Calculated properties

B2Nb (P6/mmm, #191), vanadium diffusion via vacancies, on Nb's site, paired with a vacancy of Nb | r²SCAN | Bader charge of V in the lowest-energy configuration 1.28 e | local magnetic moment on V in the most stable configuration 1.18 μB | relaxation volume Ω_rel of the lowest-energy state -7.5 Å^3 | minimum V-B distance in the ground state 2.41 Å | minimum V-Nb distance in the ground state 3.10 Å
hydroxylated monoclinic HfO2(-111), with 2.3 terminal OH and 2.3 bridging OH per nm², V atom (in Cl2OV; bonded to O and 2 Cl, and to 2 O of the surface) of the adsorbed product of the step O-H* + VOCl3 → O-VOCl2* + HCl, coverage 0.76 per nm² | r2SCAN on r2SCAN+rVV10 geometries (remark: the product may have lower forms) | ground-state Bader charge of V 2.13 e
β-Si3N4(0001) (6.0 NH2/nm², 6.0 NH/nm²), V atom (in C6H14O3V; bonded to 3 O, and to N of the surface) of the adsorbed product of the step N-H* + VO(OiPr)3 → N-VO(OiPr)2* + iPrOH, coverage 0.67 per nm² | r2SCAN on r2SCAN+rVV10 geometries (remark: the product may have lower forms) | ground-state Bader charge of V 2.13 e
an extra V atom in amorphous Ta40W35Si25, relaxed from the largest voids, mean over sites | r²SCAN (remark: a learned potential made the glass) | Bader charge of V at rest 0.46 e | Bader atomic volume of V in the relaxed resting position 11.0 Å^3 | magnetic moment of V at its equilibrium site 0 μB | shortest interatomic distance from V after relaxation 2.35 Å
an extra V atom in amorphous W64B20N16, relaxed from the largest voids, mean over sites | r²SCAN (remark: a learned potential made the glass) | Bader charge of V at rest 1.14 e | Bader atomic volume of V in the relaxed resting position 8.7 Å^3 | magnetic moment of V at its equilibrium site 0 μB | shortest interatomic distance from V after relaxation 2.01 Å
V substituting for Ti in amorphous Ru50Ti50, mean over sites | r²SCAN (remark: a learned potential made the glass) | QTAIM charge of V 0.94 e | volume assigned to vanadium by Bader partitioning of the charge density 10.3 Å^3 | V magmom 0 μB | nearest-neighbor distance of V 2.42 Å